non-crystalline HfO2 with 6.7 surface OH groups per square nanometer, HfCl4 adsorbed on a full inhibitor layer of CF3COOH (bound by CF3COOH + OH* → C2O2F3* + H2O; 4.2 per nm²), 1.19 nm² periodic slab model by r2SCAN+rVV10 (remark: not checked against measurements; one patch of a glass that a learned potential made) -> molecular adsorption energy (negative if bound) -0.53 eV
a-SiO2 in the dried state (surface concentration of free OH: 1.4/nm²) with Si sites that are strained and exposed, reaction Mo(PhEt)2 → Mo(PhEt)* + PhEt (with further changes of bonds; Mo(PhEt)2 = bis(ethylbenzene)molybdenum), 1.45 nm² periodic slab model by r2SCAN+rVV10 (remark: this method missed its lab check on barriers; a lower path may exist; a spin crossing wasn't calculated; one patch of a glass that a learned potential made; other bonds change too; the path was followed in a higher electronic state; the saddle may be that of another motion; the slab has a lower form) -> activation barrier from the adsorbed state 1.20 eV, transition-state energy relative to the separated reactants 0.11 eV
clean Ru(0001) surface, reaction Co(iPr-amd)2 → Co(iPr-amd)* + iPr-amd* (Co(iPr-amd)2 = bis(N,N'-diisopropylacetamidinato)cobalt), 1.57 nm² periodic slab model by optB88-vdW//r2SCAN+rVV10 (remark: not checked against measurements) -> reaction energy to the adsorbed products relative to the separated reactants (annealed surface) -4.19 eV
clean TiN(100), reaction CH3O3S* + H2 → MeSO3H + H* at a full inhibitor layer of methanesulfonic acid (bound by MeSO3H → CH3SO3* + ½ H2; 5.6 per nm²), 1.78 nm² periodic slab model by r2SCAN+rVV10 (remark: this method missed its lab check on layers' densities and losses) -> activation barrier from the adsorbed state 2.66 eV, transition-state energy relative to the separated reactants 2.60 eV, energy of the adsorbed products relative to the separated reactants 2.10 eV, reaction energy from the separated reactants to the separated products 3.37 eV, byproduct desorption energy, E_des 1.27 eV
bare W(110), reaction Mo(NMe2)4 → Mo(NMe2)3* + NMe2* (Mo(NMe2)4 = tetrakis(dimethylamido)molybdenum) at a full inhibitor layer of butanethiol (bound by BuSH → C4H9S* + ½ H2; 6.1 per nm²), less one molecule per cell,, 1.48 nm² cell, gas at 10 Pa by transition-state theory on optB88-vdW//r2SCAN+rVV10 (remark: not checked against measurements; from a constrained structure, not a true saddle; its electronic state is in doubt; the final products' energy is unknown; the reference layer relaxed to a lower form; with estimated vibrations) -> log10 of the net rate per site in s⁻¹ at 150 °C, ignoring competing reactions -79.4, log10 of the net rate per site in s⁻¹ at 250 °C, ignoring competing reactions -65.4, log10 of the net rate per site in s⁻¹ at 350 °C, ignoring competing reactions -55.9
clean Cu(111) surface, reaction HfCp(NMe2)3 → C11H22HfN3* + H* (by C-H scission; HfCp(NMe2)3 = (cyclopentadienyl)tris(dimethylamido)hafnium) at a full inhibitor layer of thiophene (bound by thiophene → C4H3S* + ½ H2; 4.7 per nm²), less one molecule per cell,, 1.48 nm² periodic slab model by r2SCAN+rVV10 -> reacting C-H distance at the transition state 1.83 Å, reacting H-Cu distance at the transition state 1.77 Å, reacting C-Cu distance at the transition state 3.03 Å